Calculated properties

With r2SCAN meta-GGA, we obtain for Hf6Pd2CuAl3 in R-3m, rhombohedral a heat of formation of -0.48 eV per atom. With the study of adsorption in the RPA (on RPBE's orbitals and structures), we obtain for a (111)-oriented NiPtCuIn surface in Pmmm, orthorhombic (sites: 2) a RPA site-preference energy of CO (top minus best other site) of -0.11 eV. Calculations on Ba2MnWO8 in I-4 with r2SCAN meta-GGA yield a shear modulus of 23 GPa and a modulus of elasticity of 61 GPa. Calculations on TiNi2Cd3 in Fd-3m, cubic with r2SCAN meta-GGA yield a shear modulus of 46 GPa and a modulus of elasticity of 122 GPa.